formula, symmetry, system, method, remark, ΔE_sub [eV]
WMoC2, #44, "Se-for-C substitution (SeC) (next to 4 Mo and 2 W), site fraction 1/16", r2SCAN meta-GGA, -, 2.9
stannite Cu2HgSnSe4, -, "Ag-for-Cu substitution (AgCu), site fraction 1/8", r2SCAN meta-GGA, -, 0.2
Hf3Ge, P1, "Ga substituting for Ge, 1 in 8", BEEF-vdW, doubtful: it includes the strain energy of another functional's geometry, 0.8
Ca2LaAlN, #10, "Fe-for-Al substitution (FeAl), site fraction 1/6", DFT (PBEsol), -, 2.4
Cu2GeTe3 (copper germanium telluride), #8, "Ir-for-Ge substitution (IrGe), site fraction 1/5", DFT (PBEsol), -, 0.8
Ba4Ru3O10, #64, "Cl-for-O substitution (ClO) (site 1 of 4), site fraction 1/20", r2SCAN+D3(BJ), doubtful: it includes the strain energy of another functional's geometry, 1.8
Ca2Au3InGa4, #115, "Zn-for-In substitution (ZnIn), site fraction 1/4", r2SCAN+SOC, doubtful: it includes the strain energy of another functional's geometry, 0.0
SrAl12, #12, "Zn-for-Al substitution (ZnAl) (site 3 of 3), site fraction 1/24", DFT (PBEsol), -, 0.0
Ni3Sn2, #12, "As-for-Sn substitution (AsSn) (6-fold site), site fraction 1/12", r2SCAN-L, doubtful: it includes the strain energy of another functional's geometry, 0.2
HfSn3S2Se6, #6, "As-for-S substitution (AsS) (next to 1 Hf and 2 Sn), site fraction 1/4", optPBE-vdW, doubtful: it includes the strain energy of another functional's geometry, 1.8
Hf2ZrS4Se2, P1, "Sc substituting for Zr, 1 in 4", PET-OMat-S+D3(BJ) (machine-learned potential), -, 0.0
In7Te10, #155, "Cu-for-In substitution (CuIn) (site 3 of 3), site fraction 1/14", PET-OMat-S (machine-learned potential), -, 0.8
CaY2Se4, #10, "I-for-Se substitution (ISe) (5-fold site), site fraction 1/16", DFT (PBEsol), -, 0.9
La2BiTe, #166, "Se-for-Te substitution (SeTe), site fraction 1/7", r2SCAN+SOC, doubtful: it includes the strain energy of another functional's geometry, -0.6
Ga5Al2PAs6, #119, "Sb-for-As substitution (SbAs) (site 2 of 3), site fraction 1/12", r2SCAN+D3(BJ), -, 0.7
TiHfCN, #99, "vanadium-for-Ti substitution (next to 5 C and 1 N), site fraction 1/12", OFR2, doubtful: it includes the strain energy of another functional's geometry, 1.3